| formula | space group | case | functional | remark | result |
|---|---|---|---|---|---|
| alpha-quartz SiO2 | P3221 | S on O's site next to a vacancy of Si, charge -1, spin 1/2, about C1 symmetry, nucleus: O with 2 Si at 1.60 to 1.83 Å, 2.77 Å from the atom with the most spin | HSE | this charge is never the stable one | local p-channel spin population (PAW-sphere projection) 0.007 electrons |
| aluminium nitride (AlN) | - | pair made of a vacancy on the N sublattice and Sc substituting for Al (VN–ScAl), charge 0, spin 1/2, about Cs symmetry, nucleus: N with 4 Al at 1.88 to 1.90 Å, 4.23 Å from the atom with the most spin, mean of 2 alike | HSE | - | local p-channel spin population (PAW-sphere projection) 0.005 electrons |
| m-zirconium(IV) oxide | - | Sn substituting for Zr (SnZr), charge -1, spin 1/2, about C1 symmetry, nucleus: O with 3 Zr at 2.11 to 2.23 Å and 1 Sn at 2.37 Å, 2.37 Å from the atom with the most spin | HSE | this charge is never the stable one | local p-channel spin population (PAW-sphere projection) 0.024 electrons |
| hafnium(IV) silicate (HfSiO4) | I4_1/amd | pair made of a Si-on-Hf antisite and N substituting for O (SiHf–NO), charge -2, spin 1/2, about C1 symmetry, nucleus: O with 2 Si at 1.65 to 1.79 Å and 1 Hf at 2.22 Å, 1.79 Å from the atom with the most spin | HSE | - | local p-channel spin population (PAW-sphere projection) 0.027 electrons |
| gallium mononitride (GaN) | - | pair made of Sn substituting for Ga and Li substituting for Ga (SnGa–LiGa), charge 0, spin 1/2, about C1 symmetry, nucleus: N with 3 Ga at 1.94 to 1.95 Å and 1 Li at 2.34 Å, with the most spin | HSE | - | local p-channel spin population (PAW-sphere projection) 0.520 electrons |
| antiferrodistortive strontium titanium trioxide | - | Os substituting for Ti (OsTi), charge +3, spin 1/2, about C1 symmetry, nucleus: O with 1 Os at 1.89 Å, 1 Ti at 2.12 Å and 2 Sr at 2.76 to 2.82 Å, 1.89 Å from the atom with the most spin, mean of 2 alike | HSE | some of the distortion may be the host's own | local p-channel spin population (PAW-sphere projection) 0.072 electrons |
| beta-trisilicon tetranitride | - | pair made of Ti substituting for Si and Al substituting for Si (TiSi–AlSi), charge 0, spin 1/2, about C1 symmetry, nucleus: N with 2 Si at 1.77 Å and 1 Al at 1.90 Å, with the most spin | HSE | - | local p-channel spin population (PAW-sphere projection) 0.461 electrons |
| carbon (C) | Fd-3m | Li on a lattice site (LiC), charge -1, spin 1, about Cs symmetry, nucleus: Li with 6 C at 1.68 to 2.45 Å, part of the defect, 1.81 Å from the atom with the most spin | HSE | - | local p-channel spin population (PAW-sphere projection) 0.057 electrons; Nd↑ − Nd↓ in the atom's PAW sphere 0.002 electrons |
| α-Al2O3 | R-3c | Ca on Al's site next to Si on Al's site, charge -1, spin 1/2, about C1 symmetry, nucleus: O with 1 Si at 1.75 Å and 3 Al at 1.87 to 2.15 Å, 1.75 Å from the atom with the most spin | HSE | this charge is never the stable one | local p-channel spin population (PAW-sphere projection) 0.035 electrons |
| monoclinic gallium sesquioxide | - | pair made of Si substituting for Ga and Li substituting for Ga (SiGa–LiGa), charge 0, spin 1/2, on the Ga site with 4 O at a mean 1.84 Å and the Ga site with 4 O at a mean 1.84 Å, about C1 symmetry, nucleus: O with 3 Ga at 1.85 to 1.99 Å, 2.53 Å from the atom with the most spin | HSE | - | local p-channel spin population (PAW-sphere projection) 0.101 electrons |